Simulation summary

At the ωB97M-V//ωB97X-D3(BJ) level, the gas-phase dissociative electron attachment e⁻ + InH(NMe2) → In(NMe2) + H⁻ (remark: not checked against measurements) shows a minimum energy thermochemically required for the reaction at 0 K of 0.34 eV.